First-principles data

Crystal	Space group	System	Method	Ionization potential [eV]	lab value
β-Mg3As2	P-3m1	(10-11) surface	r2SCAN+rVV10	3.98	-
(001) cobalt tellurite surface	Pnma	-	r²SCAN	5.10	-
(011̄2) β-strontium cyanamide surface	-	-	r2SCAN+rVV10	4.44	-
(110) zinc-blende cadmium sulfide surface	F4̄3m	-	r²SCAN	6.25	CdS (phase not stated): ionisation energy 6.7 eV (single crystal, (110) face, 1x1 surface)
(111) spiroffite-type Co₂Te₃O₈ surface	-	-	r2SCAN+rVV10	4.80	-
(100) HgAl₂O₄ surface	Fd3̄m	-	r²SCAN	5.73	-
(1̄11) Sb₇(PF₆)F₃₄ surface	P1̄	-	r2SCAN+rVV10	10.59	-
(100) Na₂CdGeS₄ surface	I4̄	-	r²SCAN	6.04	-